Simulation summary

Task: estimate the DFT-PBEsol result for N$_{8}$SiSn$_{5}$ (space group Pm) (remark: doubtful: the cell and its end members may not have kept one structure).
Answer: Si$_{3}$N$_{4}$–Sn$_{3}$N$_{4}$ mixing energy (P63/m endmembers as reference) 67.19 meV per atom